DFT results

Ni interstitial in a-SrTiO$_3$, q = +2, ensemble mean over amorphous models, lowest-energy site in each by r²SCAN (remark: this method missed its lab check; a learned potential made the glass) => first-neighbour distance of the Ni atom 1.92 Å
gallium nitride GaN [P6$_3$mc, No. 186], interstitial Ni at the perfect basal screw dislocation, Burgers vector 1/3⟨11-20⟩, line along ⟨11-20⟩, core structure: shuffle set, in the middle of a six-membered ring, one defect per 12.7 Å of line by r²SCAN => distance between nickel and its closest atom in the bulk, charge +1 1.84 Å, Löwdin atomic charge on Ni in the bulk (q = +1) 0.88 e, Hirshfeld magnetic moment of Ni in the bulk in charge state +1 0.73 μ_B
Ni interstitial in a-La$_2$Hf$_2$O$_7$, q = +2, ensemble mean over amorphous models, lowest-energy site in each by r²SCAN (remark: this method missed its lab check; a learned potential made the glass) => first-neighbour distance of the Ni atom 1.92 Å
Ni interstitial in a-Al$_2$SiO$_5$, q = -1, ensemble mean over amorphous models, lowest-energy site in each by r²SCAN (remark: this method missed its lab check; a learned potential made the glass) => first-neighbour distance of the Ni atom 2.12 Å